DFT results

Formula  Space group  Functional  V/N [Å^3/atom]
TaSiCSn  Pmm2  DFT (r2SCAN)  16.9